| formula | case | functional | result |
|---|---|---|---|
| pair of neutral Li and Hf atoms in vacuum | lowest-energy spin-unrestricted solution found | scalar-relativistic r2SCAN | mean-square total spin ⟨S²⟩ at a distance of 1.5 Å 0.86; mean-square total spin ⟨S²⟩ at a distance of 1.6 Å 0.86; mean-square total spin ⟨S²⟩ at a distance of 1.8 Å 3.86; mean-square total spin ⟨S²⟩ at a distance of 2 Å 3.86; mean-square total spin ⟨S²⟩ at a distance of 2.2 Å 3.85; mean-square total spin ⟨S²⟩ at a distance of 2.4 Å 3.83 |
| pair of neutral S and W atoms in vacuum | lowest-energy spin-unrestricted solution found | scalar-relativistic r2SCAN | mean-square total spin ⟨S²⟩ at a distance of 0.6 Å 0.00; mean-square total spin ⟨S²⟩ at a distance of 0.7 Å 2.01; mean-square total spin ⟨S²⟩ at a distance of 0.8 Å 0.00; mean-square total spin ⟨S²⟩ at a distance of 0.9 Å 0.00; mean-square total spin ⟨S²⟩ at a distance of 1 Å 0.00; mean-square total spin ⟨S²⟩ at a distance of 1.1 Å 0.00 |
| an isolated pair of neutral Sr and Y atoms | lowest electronic state found, spin-unrestricted | scalar-relativistic r2SCAN | mean-square total spin ⟨S²⟩ at a distance of 0.3 Å 3.76; mean-square total spin ⟨S²⟩ at a distance of 0.35 Å 0.76; mean-square total spin ⟨S²⟩ at a distance of 0.4 Å 0.76; mean-square total spin ⟨S²⟩ at a distance of 0.45 Å 0.75; mean-square total spin ⟨S²⟩ at a distance of 0.5 Å 3.75; mean-square total spin ⟨S²⟩ at a distance of 0.6 Å 3.75 |
| an isolated pair of neutral Se and Sr atoms | lowest electronic state found, spin-unrestricted | scalar-relativistic r2SCAN | mean-square total spin ⟨S²⟩ at a distance of 2.2 Å 0.00; mean-square total spin ⟨S²⟩ at a distance of 2.4 Å 0.00 |
| an isolated pair of neutral Mn and Tc atoms | lowest electronic state found, spin-unrestricted | scalar-relativistic r2SCAN | mean-square total spin ⟨S²⟩ at a distance of 2 Å 4.73 |
| pair of neutral Na and Sr atoms in vacuum | lowest-energy spin-unrestricted solution found | scalar-relativistic r2SCAN | mean-square total spin ⟨S²⟩ at a distance of 0.5 Å 0.75; mean-square total spin ⟨S²⟩ at a distance of 0.6 Å 0.76; mean-square total spin ⟨S²⟩ at a distance of 0.7 Å 3.75; mean-square total spin ⟨S²⟩ at a distance of 0.8 Å 3.75; mean-square total spin ⟨S²⟩ at a distance of 0.9 Å 0.83; mean-square total spin ⟨S²⟩ at a distance of 1 Å 0.83 |
| pair of neutral Sr and Xe atoms in vacuum | lowest-energy spin-unrestricted solution found | scalar-relativistic r2SCAN | mean-square total spin ⟨S²⟩ at a distance of 1.4 Å 2.47; mean-square total spin ⟨S²⟩ at a distance of 1.5 Å 2.01; mean-square total spin ⟨S²⟩ at a distance of 1.6 Å 0.00; mean-square total spin ⟨S²⟩ at a distance of 1.8 Å 0.00; mean-square total spin ⟨S²⟩ at a distance of 2 Å 0.00; mean-square total spin ⟨S²⟩ at a distance of 2.2 Å 0.00 |
| an isolated pair of neutral Ti and Te atoms | lowest electronic state found, spin-unrestricted | scalar-relativistic r2SCAN | mean-square total spin ⟨S²⟩ at a distance of 0.6 Å 0.00; mean-square total spin ⟨S²⟩ at a distance of 0.7 Å 0.00; mean-square total spin ⟨S²⟩ at a distance of 0.8 Å 0.00; mean-square total spin ⟨S²⟩ at a distance of 0.9 Å 0.00; mean-square total spin ⟨S²⟩ at a distance of 1 Å 0.00; mean-square total spin ⟨S²⟩ at a distance of 1.1 Å 6.03 |
| pair of neutral Br and Pt atoms in vacuum | lowest-energy spin-unrestricted solution found | scalar-relativistic r2SCAN | mean-square total spin ⟨S²⟩ at a distance of 0.8 Å 0.75; mean-square total spin ⟨S²⟩ at a distance of 0.9 Å 0.75; mean-square total spin ⟨S²⟩ at a distance of 1 Å 0.75; mean-square total spin ⟨S²⟩ at a distance of 1.1 Å 0.75; mean-square total spin ⟨S²⟩ at a distance of 1.2 Å 0.75; mean-square total spin ⟨S²⟩ at a distance of 1.3 Å 0.76 |
| pair of neutral Ge and Se atoms in vacuum | lowest-energy spin-unrestricted solution found | scalar-relativistic r2SCAN | mean-square total spin ⟨S²⟩ at a distance of 1.2 Å 0.00; mean-square total spin ⟨S²⟩ at a distance of 1.3 Å 0.00; mean-square total spin ⟨S²⟩ at a distance of 1.4 Å 0.00; mean-square total spin ⟨S²⟩ at a distance of 1.5 Å 0.00; mean-square total spin ⟨S²⟩ at a distance of 1.6 Å 0.00; mean-square total spin ⟨S²⟩ at a distance of 1.8 Å 0.00 |
| an isolated pair of neutral Si and Fe atoms | lowest electronic state found, spin-unrestricted | scalar-relativistic r2SCAN | mean-square total spin ⟨S²⟩ at a distance of 0.5 Å 2.00; mean-square total spin ⟨S²⟩ at a distance of 0.6 Å 2.01; mean-square total spin ⟨S²⟩ at a distance of 0.7 Å 2.01; mean-square total spin ⟨S²⟩ at a distance of 0.8 Å 2.01; mean-square total spin ⟨S²⟩ at a distance of 0.9 Å 2.01; mean-square total spin ⟨S²⟩ at a distance of 1 Å 0.00 |
| pair of neutral Al and Pb atoms in vacuum | lowest-energy spin-unrestricted solution found | scalar-relativistic r2SCAN | mean-square total spin ⟨S²⟩ at a distance of 2 Å 0.77; mean-square total spin ⟨S²⟩ at a distance of 2.2 Å 3.76; mean-square total spin ⟨S²⟩ at a distance of 2.4 Å 3.76 |
| pair of neutral Cr and Co atoms in vacuum | lowest-energy spin-unrestricted solution found | scalar-relativistic r2SCAN | mean-square total spin ⟨S²⟩ at a distance of 0.2 Å 1.34; mean-square total spin ⟨S²⟩ at a distance of 0.25 Å 1.43; mean-square total spin ⟨S²⟩ at a distance of 0.3 Å 1.26; mean-square total spin ⟨S²⟩ at a distance of 0.35 Å 0.77; mean-square total spin ⟨S²⟩ at a distance of 0.4 Å 0.76; mean-square total spin ⟨S²⟩ at a distance of 0.45 Å 0.77 |
| an isolated pair of neutral Cu and Hg atoms | lowest electronic state found, spin-unrestricted | scalar-relativistic r2SCAN | mean-square total spin ⟨S²⟩ at a distance of 0.8 Å 0.76; mean-square total spin ⟨S²⟩ at a distance of 0.9 Å 0.76; mean-square total spin ⟨S²⟩ at a distance of 1 Å 3.76; mean-square total spin ⟨S²⟩ at a distance of 1.1 Å 0.76; mean-square total spin ⟨S²⟩ at a distance of 1.2 Å 0.77; mean-square total spin ⟨S²⟩ at a distance of 1.3 Å 0.76 |
| an isolated pair of neutral S and V atoms | lowest electronic state found, spin-unrestricted | scalar-relativistic r2SCAN | mean-square total spin ⟨S²⟩ at a distance of 0.2 Å 3.75; mean-square total spin ⟨S²⟩ at a distance of 0.25 Å 0.75; mean-square total spin ⟨S²⟩ at a distance of 0.3 Å 0.75; mean-square total spin ⟨S²⟩ at a distance of 0.35 Å 0.75; mean-square total spin ⟨S²⟩ at a distance of 0.4 Å 0.75; mean-square total spin ⟨S²⟩ at a distance of 0.45 Å 0.76 |
| pair of neutral Tl and Bi atoms in vacuum | lowest-energy spin-unrestricted solution found | scalar-relativistic r2SCAN | mean-square total spin ⟨S²⟩ at a distance of 1.6 Å 0.00; mean-square total spin ⟨S²⟩ at a distance of 1.8 Å 0.00; mean-square total spin ⟨S²⟩ at a distance of 2 Å 0.00; mean-square total spin ⟨S²⟩ at a distance of 2.2 Å 2.01; mean-square total spin ⟨S²⟩ at a distance of 2.4 Å 2.01; mean-square total spin ⟨S²⟩ at a distance of 2.6 Å 2.01 |
| pair of neutral Zn and Kr atoms in vacuum | lowest-energy spin-unrestricted solution found | scalar-relativistic r2SCAN | mean-square total spin ⟨S²⟩ at a distance of 2 Å 0.00; mean-square total spin ⟨S²⟩ at a distance of 2.2 Å 0.00; mean-square total spin ⟨S²⟩ at a distance of 2.4 Å 0.00; mean-square total spin ⟨S²⟩ at a distance of 2.6 Å 0.00; mean-square total spin ⟨S²⟩ at a distance of 2.8 Å 0.00; mean-square total spin ⟨S²⟩ at a distance of 3 Å 0.00 |
| pair of neutral Ge and As atoms in vacuum | lowest-energy spin-unrestricted solution found | scalar-relativistic r2SCAN | mean-square total spin ⟨S²⟩ at a distance of 0.6 Å 0.75; mean-square total spin ⟨S²⟩ at a distance of 0.7 Å 0.76; mean-square total spin ⟨S²⟩ at a distance of 0.8 Å 0.75; mean-square total spin ⟨S²⟩ at a distance of 0.9 Å 0.75; mean-square total spin ⟨S²⟩ at a distance of 1 Å 0.75; mean-square total spin ⟨S²⟩ at a distance of 1.1 Å 0.75 |
| pair of neutral Y and Cd atoms in vacuum | lowest-energy spin-unrestricted solution found | scalar-relativistic r2SCAN | mean-square total spin ⟨S²⟩ at a distance of 2.2 Å 3.76; mean-square total spin ⟨S²⟩ at a distance of 2.4 Å 3.76; mean-square total spin ⟨S²⟩ at a distance of 2.6 Å 3.76; mean-square total spin ⟨S²⟩ at a distance of 2.8 Å 1.35; mean-square total spin ⟨S²⟩ at a distance of 3 Å 1.32 |
| an isolated pair of neutral C and Rb atoms | lowest electronic state found, spin-unrestricted | scalar-relativistic r2SCAN | mean-square total spin ⟨S²⟩ at a distance of 0.9 Å 0.76; mean-square total spin ⟨S²⟩ at a distance of 1 Å 0.76; mean-square total spin ⟨S²⟩ at a distance of 1.1 Å 0.76; mean-square total spin ⟨S²⟩ at a distance of 1.2 Å 0.76; mean-square total spin ⟨S²⟩ at a distance of 1.3 Å 0.76; mean-square total spin ⟨S²⟩ at a distance of 1.4 Å 0.76 |
| pair of neutral Sr and La atoms in vacuum | lowest-energy spin-unrestricted solution found | scalar-relativistic r2SCAN | mean-square total spin ⟨S²⟩ at a distance of 2.4 Å 4.00; mean-square total spin ⟨S²⟩ at a distance of 2.6 Å 4.15; mean-square total spin ⟨S²⟩ at a distance of 2.8 Å 4.08; mean-square total spin ⟨S²⟩ at a distance of 3 Å 4.19 |
| pair of neutral Ru and Tl atoms in vacuum | lowest-energy spin-unrestricted solution found | scalar-relativistic r2SCAN | mean-square total spin ⟨S²⟩ at a distance of 1.5 Å 0.76; mean-square total spin ⟨S²⟩ at a distance of 1.6 Å 0.75; mean-square total spin ⟨S²⟩ at a distance of 1.8 Å 3.78; mean-square total spin ⟨S²⟩ at a distance of 2 Å 3.79; mean-square total spin ⟨S²⟩ at a distance of 2.2 Å 3.79; mean-square total spin ⟨S²⟩ at a distance of 2.4 Å 3.81 |
| pair of neutral N and Te atoms in vacuum | lowest-energy spin-unrestricted solution found | scalar-relativistic r2SCAN | mean-square total spin ⟨S²⟩ at a distance of 1 Å 3.76; mean-square total spin ⟨S²⟩ at a distance of 1.1 Å 0.76; mean-square total spin ⟨S²⟩ at a distance of 1.2 Å 0.76; mean-square total spin ⟨S²⟩ at a distance of 1.3 Å 0.76; mean-square total spin ⟨S²⟩ at a distance of 1.4 Å 0.76; mean-square total spin ⟨S²⟩ at a distance of 1.5 Å 0.76 |
| pair of neutral Br and Sr atoms in vacuum | lowest-energy spin-unrestricted solution found | scalar-relativistic r2SCAN | mean-square total spin ⟨S²⟩ at a distance of 0.7 Å 0.75; mean-square total spin ⟨S²⟩ at a distance of 0.8 Å 0.75; mean-square total spin ⟨S²⟩ at a distance of 0.9 Å 0.75; mean-square total spin ⟨S²⟩ at a distance of 1 Å 3.75; mean-square total spin ⟨S²⟩ at a distance of 1.1 Å 3.75; mean-square total spin ⟨S²⟩ at a distance of 1.2 Å 3.75 |
| pair of neutral Na and Xe atoms in vacuum | lowest-energy spin-unrestricted solution found | scalar-relativistic r2SCAN | mean-square total spin ⟨S²⟩ at a distance of 0.6 Å 0.99; mean-square total spin ⟨S²⟩ at a distance of 0.7 Å 0.75; mean-square total spin ⟨S²⟩ at a distance of 0.8 Å 0.75; mean-square total spin ⟨S²⟩ at a distance of 0.9 Å 0.75; mean-square total spin ⟨S²⟩ at a distance of 1 Å 0.75; mean-square total spin ⟨S²⟩ at a distance of 1.1 Å 0.75 |
| pair of neutral Ca and Cs atoms in vacuum | lowest-energy spin-unrestricted solution found | scalar-relativistic r2SCAN | mean-square total spin ⟨S²⟩ at a distance of 2 Å 0.78; mean-square total spin ⟨S²⟩ at a distance of 2.2 Å 0.82; mean-square total spin ⟨S²⟩ at a distance of 2.4 Å 0.86; mean-square total spin ⟨S²⟩ at a distance of 2.6 Å 0.89; mean-square total spin ⟨S²⟩ at a distance of 2.8 Å 0.91; mean-square total spin ⟨S²⟩ at a distance of 3 Å 0.92 |
| pair of neutral Ni and Y atoms in vacuum | lowest-energy spin-unrestricted solution found | scalar-relativistic r2SCAN | mean-square total spin ⟨S²⟩ at a distance of 1.2 Å 0.89; mean-square total spin ⟨S²⟩ at a distance of 1.3 Å 0.95; mean-square total spin ⟨S²⟩ at a distance of 1.4 Å 0.97; mean-square total spin ⟨S²⟩ at a distance of 1.5 Å 0.76; mean-square total spin ⟨S²⟩ at a distance of 1.6 Å 0.76; mean-square total spin ⟨S²⟩ at a distance of 1.8 Å 0.76 |
| an isolated pair of neutral Al and Xe atoms | lowest electronic state found, spin-unrestricted | scalar-relativistic r2SCAN | mean-square total spin ⟨S²⟩ at a distance of 0.6 Å 0.75; mean-square total spin ⟨S²⟩ at a distance of 0.7 Å 0.79; mean-square total spin ⟨S²⟩ at a distance of 0.8 Å 0.89; mean-square total spin ⟨S²⟩ at a distance of 0.9 Å 0.94; mean-square total spin ⟨S²⟩ at a distance of 1 Å 0.87; mean-square total spin ⟨S²⟩ at a distance of 1.1 Å 0.82 |
| pair of neutral Cs and Re atoms in vacuum | lowest-energy spin-unrestricted solution found | scalar-relativistic r2SCAN | mean-square total spin ⟨S²⟩ at a distance of 2.6 Å 6.07; mean-square total spin ⟨S²⟩ at a distance of 2.8 Å 6.08; mean-square total spin ⟨S²⟩ at a distance of 3 Å 6.12 |
| an isolated pair of neutral He and F atoms | lowest electronic state found, spin-unrestricted | scalar-relativistic r2SCAN | mean-square total spin ⟨S²⟩ at a distance of 1.2 Å 0.75; mean-square total spin ⟨S²⟩ at a distance of 1.3 Å 0.75; mean-square total spin ⟨S²⟩ at a distance of 1.4 Å 0.75; mean-square total spin ⟨S²⟩ at a distance of 1.5 Å 0.75; mean-square total spin ⟨S²⟩ at a distance of 1.6 Å 0.75; mean-square total spin ⟨S²⟩ at a distance of 1.8 Å 0.75 |
| pair of neutral S and Zr atoms in vacuum | lowest-energy spin-unrestricted solution found | scalar-relativistic r2SCAN | mean-square total spin ⟨S²⟩ at a distance of 1.1 Å 1.01; mean-square total spin ⟨S²⟩ at a distance of 1.2 Å 1.01; mean-square total spin ⟨S²⟩ at a distance of 1.3 Å 6.01; mean-square total spin ⟨S²⟩ at a distance of 1.4 Å 2.01; mean-square total spin ⟨S²⟩ at a distance of 1.5 Å 2.01; mean-square total spin ⟨S²⟩ at a distance of 1.6 Å 2.01 |
| an isolated pair of neutral Cl and Mn atoms | lowest electronic state found, spin-unrestricted | scalar-relativistic r2SCAN | mean-square total spin ⟨S²⟩ at a distance of 1.1 Å 6.00; mean-square total spin ⟨S²⟩ at a distance of 1.2 Å 6.02; mean-square total spin ⟨S²⟩ at a distance of 1.3 Å 6.02; mean-square total spin ⟨S²⟩ at a distance of 1.4 Å 6.02; mean-square total spin ⟨S²⟩ at a distance of 1.5 Å 6.02; mean-square total spin ⟨S²⟩ at a distance of 1.6 Å 6.05 |